CaZr2TaP4 (calcium zirconium tantalum phosphide) (R-3m) was studied in DFT-PBE, where its energy of formation equals -1.1 eV/atom.
NdOSbZn (P4/nmm) was studied in DFT-HSE06, where its energy of formation equals -1.8 eV/atom.
Within DFT-r2SCAN, B4N4P4Se3 (P3) is found to have an energy of formation of -0.7 eV/atom.
Hg2HfCl6 (mercury hafnium chloride) (I-4) was studied in r2SCAN+rVV10, where its energy of formation equals -1.5 eV/atom.